Ir₃Zn (I4/mmm)
functional: r²SCAN
CIELAB lightness L*: 85
CIELAB red-green coordinate a*: 0.00
b* value: 1
CIELAB chroma C*: 1

BaTcH9 (P63/mmc)
functional: r2SCAN+SOC
SOC-induced valence-band spin splitting: 0.00 meV
spin-splitting parameter α of the valence band: 0.00 eV Å
conduction band spin-splitting energy: 0.00 meV
CB spin-splitting coefficient α: 0.00 eV Å

ScPS (P4/nmm)
functional: r²SCAN
electric field gradient Vzz at S: -2.04 ×10²¹ V/m²
asymmetry parameter of the electric field gradient at S: 0.00
absolute value of eQV_zz/h at the sulfur nucleus: 3.43 MHz
highest pure quadrupole resonance frequency of sulfur: 1.71 MHz

La₂MnRh₃Sn₄ (P-4m2)
functional: r²SCAN
ρλ along the worst axis: 55.9 ×10⁻¹⁶ Ω m²